Relaxed structures from a DFT study of the reaction Ir(EtCp)(cod)* → Ir(cod)* + (EtCp)* on Ir(211) precovered with 1.1 (EtCp) per nm²

They can include metastable forms and reference structures, such as a clean host or a free molecule. Learned potentials proposed many of the starting structures, and made any amorphous part.

A slab (C14H18Ir120), relaxed in rev-vdW-DF2 with the first 60 atoms held:
152
Lattice="13.643 0 0 -2.7286 13.3674 0 0 0 30" pbc="T T F"
Ir 6.822 0 6
Ir -0.273 1.337 6
Ir 6.276 2.674 6
Ir -0.819 4.01 6
Ir 5.73 5.347 6
Ir -1.364 6.684 6
Ir 5.184 8.02 6
Ir -1.91 9.357 6
Ir 4.639 10.694 6
Ir -2.456 12.031 6
Ir 2.183 0.446 6.788
Ir 8.732 1.782 6.788
Ir 1.637 3.119 6.788
Ir 8.186 4.456 6.788
Ir 1.091 5.792 6.788
Ir 7.64 7.129 6.788
Ir 0.546 8.466 6.788
Ir 7.094 9.803 6.788
Ir 0 11.139 6.788
Ir 6.549 12.476 6.788
Ir 11.187 0.891 7.575
Ir 4.093 2.228 7.575
Ir 10.642 3.565 7.575
Ir 3.547 4.901 7.575
Ir 10.096 6.238 7.575
Ir 3.002 7.575 7.575
Ir 9.55 8.912 7.575
Ir 2.456 10.248 7.575
Ir 9.004 11.585 7.575
Ir 1.91 12.922 7.575
Ir 0 0 8.363
Ir 6.549 1.337 8.363
Ir -0.546 2.674 8.363
Ir 6.003 4.01 8.363
Ir -1.091 5.347 8.363
Ir 5.457 6.684 8.363
Ir -1.637 8.02 8.363
Ir 4.912 9.357 8.363
Ir -2.183 10.694 8.363
Ir 4.366 12.031 8.363
Ir 9.004 0.446 9.151
Ir 1.91 1.782 9.151
Ir 8.459 3.119 9.151
Ir 1.364 4.456 9.151
Ir 7.913 5.792 9.151
Ir 0.819 7.129 9.151
Ir 7.367 8.466 9.151
Ir 0.273 9.803 9.151
Ir 6.822 11.139 9.151
Ir -0.273 12.476 9.151
Ir 4.366 0.891 9.938
Ir 10.914 2.228 9.938
Ir 3.82 3.565 9.938
Ir 10.369 4.901 9.938
Ir 3.274 6.238 9.938
Ir 9.823 7.575 9.938
Ir 2.729 8.912 9.938
Ir 9.277 10.248 9.938
Ir 2.183 11.585 9.938
Ir 8.732 12.922 9.938
Ir 13.338 1.333 10.716
Ir 6.251 2.67 10.721
Ir 12.793 4.003 10.723
Ir 5.706 5.34 10.719
Ir 12.248 6.681 10.72
Ir 5.16 8.018 10.718
Ir 11.705 9.347 10.714
Ir 4.616 10.69 10.721
Ir 11.157 12.026 10.723
Ir 4.07 13.363 10.72
Ir 2.145 0.436 11.462
Ir 8.711 1.772 11.455
Ir 1.601 3.112 11.457
Ir 8.159 4.452 11.453
Ir 1.054 5.785 11.455
Ir 7.61 7.125 11.451
Ir 0.507 8.458 11.456
Ir 7.065 9.8 11.455
Ir -0.037 11.132 11.459
Ir 6.525 12.473 11.454
Ir 11.187 0.891 12.334
Ir 4.095 2.228 12.258
Ir 10.643 3.559 12.289
Ir 3.551 4.903 12.258
Ir 10.1 6.224 12.289
Ir 3.006 7.575 12.258
Ir 9.546 8.925 12.283
Ir 2.458 10.25 12.257
Ir 9.004 11.592 12.302
Ir 1.915 12.923 12.257
Ir 0.001 0.008 13.103
Ir 6.545 1.332 13.149
Ir -0.539 2.672 13.124
Ir -1.087 5.35 13.113
Ir 5.446 6.686 13.136
Ir 12.004 8.022 13.147
Ir 4.899 9.352 13.147
Ir 11.46 10.683 13.095
Ir 4.353 12.033 13.146
Ir 5.992 4.013 13.151
Ir 8.974 0.436 13.781
Ir 1.899 1.783 13.786
Ir 8.393 3.114 13.75
Ir 1.35 4.452 13.783
Ir 7.874 5.795 13.775
Ir 0.801 7.127 13.783
Ir 7.337 8.456 13.775
Ir 0.259 9.795 13.784
Ir 6.763 11.124 13.756
Ir -0.293 12.469 13.799
Ir 4.272 0.874 14.503
Ir 3.724 3.546 14.505
Ir 3.174 6.218 14.502
Ir 9.708 7.557 14.495
Ir 2.629 8.89 14.503
Ir 2.087 11.562 14.503
Ir 10.847 2.241 14.577
Ir 10.305 4.915 14.566
Ir 9.217 10.203 14.588
Ir 8.663 12.891 14.599
H -1.281 12.132 15.712
C 11.709 3.076 16.384
H 7.39 3.619 16.447
C 11.434 4.538 16.379
H 7.84 1.118 16.507
H 12.217 5.281 16.533
H 12.71 2.682 16.567
C 9.92 10.532 16.642
C 8.478 10.662 16.57
C 8.167 12.121 16.57
C 9.432 12.826 16.647
H 0.989 0.964 16.745
C 10.468 2.413 16.744
C 10.041 4.711 16.743
C 10.498 11.854 16.666
C -1.712 12.156 16.775
C 9.446 3.41 16.902
H 7.774 9.918 16.943
H 7.218 12.503 16.948
H 12.304 0.471 17.02
H 10.466 9.65 16.977
H 9.59 5.621 17.139
H 10.365 1.412 17.158
C 8.016 3.161 17.241
H -1.183 11.323 17.267
C 1.374 0.144 17.374
H 2.466 0.261 17.415
C 7.629 1.696 17.422
H 6.552 1.607 17.619
H 7.777 3.748 18.149
H 8.169 1.233 18.263
H 0.971 0.258 18.392
